Calculated properties

We ran r²SCAN on Rb2ZrF6 (space group Cmcm) and found that its n(Rb 4p) per atom summed over filled states is 6.0, its VBM-referenced center of mass of the occupied Rb 4p partial DOS is -6.91 eV, its n(Zr 4d) per atom summed over filled states is 1.5, its VBM-referenced center of mass of the occupied Zr 4d partial DOS is -2.88 eV, its n(F 2p) per atom summed over filled states is 5.6 and its VBM-referenced center of mass of the occupied F 2p partial DOS is -1.57 eV.
We ran r²SCAN on TiVCu4In2 (space group P4/mmm) and found that its n(Ti 3d) per atom summed over filled states is 3.0, its EF-referenced center of mass of the occupied Ti 3d partial DOS is -2.13 eV, its n(V 3d) per atom summed over filled states is 4.0, its EF-referenced center of mass of the occupied V 3d partial DOS is -1.66 eV, its n(Cu 3d) per atom summed over filled states is 9.7 and its EF-referenced center of mass of the occupied Cu 3d partial DOS is -3.72 eV.
When Lu2RuRh (space group Fm-3m) is calculated with r²SCAN, the n(Lu 5d) per atom summed over filled states is 2.1, the EF-referenced center of mass of the occupied Lu 5d partial DOS is -2.22 eV, the n(Lu 4f) per atom summed over filled states is 14, the EF-referenced center of mass of the occupied Lu 4f partial DOS is -3.90 eV, the n(Ru 4d) per atom summed over filled states is 7.5 and the EF-referenced center of mass of the occupied Ru 4d partial DOS is -1.56 eV.
When Ti4V2Zn3C3 (space group C2/c) is calculated with r²SCAN, the n(Ti 3d) per atom summed over filled states is 2.9, the EF-referenced center of mass of the occupied Ti 3d partial DOS is -2.23 eV, the n(V 3d) per atom summed over filled states is 3.9, the EF-referenced center of mass of the occupied V 3d partial DOS is -2.21 eV, the n(Zn 3d) per atom summed over filled states is 9.9 and the EF-referenced center of mass of the occupied Zn 3d partial DOS is -6.91 eV.
We ran r²SCAN on Nb5V5Si6 (space group Pm) and found that its n(Nb 4d) per atom summed over filled states is 4.4, its EF-referenced center of mass of the occupied Nb 4d partial DOS is -2.52 eV, its n(V 3d) per atom summed over filled states is 4.0, its EF-referenced center of mass of the occupied V 3d partial DOS is -1.99 eV, its n(Si 3p) per atom summed over filled states is 2.9 and its EF-referenced center of mass of the occupied Si 3p partial DOS is -3.77 eV.
When CuIrAsO6 (space group C2/c) is calculated with r²SCAN+U, the n(As 4p) per atom summed over filled states is 1.1, the VBM-referenced center of mass of the occupied As 4p partial DOS is -6.75 eV, the n(O 2p) per atom summed over filled states is 4.9 and the VBM-referenced center of mass of the occupied O 2p partial DOS is -4.16 eV.
We ran r²SCAN+rVV10 on La6Sn2Te3Se (space group C2/m) and found that its n(La 5d) per atom summed over filled states is 2.1, its EF-referenced center of mass of the occupied La 5d partial DOS is -2.61 eV, its n(La 4f) per atom summed over filled states is 0.2, its EF-referenced center of mass of the occupied La 4f partial DOS is -1.90 eV, its n(Sn 5s) per atom summed over filled states is 1.3 and its EF-referenced center of mass of the occupied Sn 5s partial DOS is -6.85 eV.
We ran r²SCAN on Au2GaAl (space group P2_1/c) and found that its n(Au 5d) per atom summed over filled states is 9.6, its EF-referenced center of mass of the occupied Au 5d partial DOS is -5.41 eV, its n(Ga 4s) per atom summed over filled states is 1.4, its EF-referenced center of mass of the occupied Ga 4s partial DOS is -5.97 eV, its n(Ga 4p) per atom summed over filled states is 2.0 and its EF-referenced center of mass of the occupied Ga 4p partial DOS is -3.62 eV.